Computed values

With PBE+D3, we obtain for an ordered Cd0.75Hg0.25S0.5Se0.5(010) slab (Cm, #8) (8.6 Å film) a CBM depth below vacuum of 4.44 eV.
With PBE, we obtain for an ordered Cd0.8Zn0.2Te(100) slab (Imm2, #44) (6.9 Å film) a CBM depth below vacuum of 3.78 eV.
With HSE03, we obtain for the (001) surface of rock-salt AgCl (Fm-3m) (10.9 Å film) a CBM depth below vacuum of 3.91 eV. Measurements on AgCl (Fm-3m) find an electron affinity of 3 eV.
With PBE, we obtain for the (11-20) surface of MgZnO2 (P3m1) (9.8 Å film) a CBM depth below vacuum of 3.39 eV.
Calculations on a rutile-type SiO2(101) slab (11.3 Å film) with HSE06@PBE yield a CBM depth below vacuum of 2.62 eV. When SiO2 (amorphous) is measured, the electron affinity is 0.9 eV (300 K, approximate).
With PBE, we obtain for a (001) slab of galena (PbS) (Fm-3m, #225) (11.8 Å film) a CBM depth below vacuum of 3.16 eV. When PbS (Fm-3m) is measured, the electron affinity is 4.6 eV (300 K).
Calculations on a tetragonal GeO2(001) slab (5.8 Å film) with PBE0@PBE yield a CBM depth below vacuum of 5.02 eV.
Calculations on an ordered Hf0.5Zr0.5Se2(010) slab (P21/m, #11) (7.9 Å film) with PBE yield a CBM depth below vacuum of 4.43 eV.
Calculations on an ordered Ge0.5Si0.5O2(100) slab (Pmn21, #31) (5.5 Å film) with PBE0@PBE yield a CBM depth below vacuum of 4.06 eV.
With r2SCAN+D4, we obtain for an anti-CdCl2-type Cs2O(11-20) slab (4.1 Å film) a CBM depth below vacuum of 0.90 eV. Experiment gives Cs2O (R-3m) an electron affinity of 0.6 eV (approximate).
Calculations on a Rh2O3(0001) slab (R-3c, #167) (9.3 Å film) with r2SCAN+D3(BJ) yield a CBM depth below vacuum of 4.40 eV.
Calculations on a sheet of PtO2 (P63mc) (1 layer) with LDA yield a CBM depth below vacuum of 5.71 eV.